Computed values

Task: estimate the r²SCAN+rVV10 result for the band of the Si-O stretch of OH bonded to Si (mixed with the motion of the slab's own bonds; the higher in wavenumber of 2 such; 2 modes per cell) at the reacting site after the step O-H* + SiMe2(NMe2)2 → O-SiMe(NMe2)2* + CH4 on α-cristobalite SiO2(101) with 4.9 single silanols per nm² (1.6 nm² cell) (remark: the product may have lower forms).
Answer: bond length averaged over the stretching bonds 1.620 Å, interatomic force constant along the bond axis, from the Cartesian Hessian 27.0 eV/Å² and weight of the assigned motion in the band 69 %